Calculated properties

DFT-r2SCAN predicts that BaMg₁₃ (space group Fm3̄c) has an average volume per atom of 26.0 Å³/atom.

DFT-r2SCAN gives Sc₂GaAlC (space group P4/mmm) a principal component of the electric field gradient at the scandium site of -8.70 ×10²¹ V/m², a Sc quadrupolar asymmetry parameter η_Q of 0.10, a magnitude of C_Q(Sc) of 46.3 MHz, a highest pure quadrupole resonance frequency of scandium of 9.91 MHz, a principal component of the electric field gradient at the gallium site of -2.59 ×10²¹ V/m² and a Ga quadrupolar asymmetry parameter η_Q of 0.00.

DFT-r2SCAN predicts that ErAu (space group Pm-3m) has a free-carrier plasma frequency of 5.84 eV, a Fermi-surface rms average of v_F of 7.95 ×10⁵ m/s and a product of electrical resistivity ρ and carrier mean free path λ of 12.0 ×10⁻¹⁶ Ω m².

r2SCAN + SOC gives CsRbNiH₆ (space group P3m1) a VB spin splitting of 7 meV and a spin-splitting energy ΔE (CB) of 0.00 meV.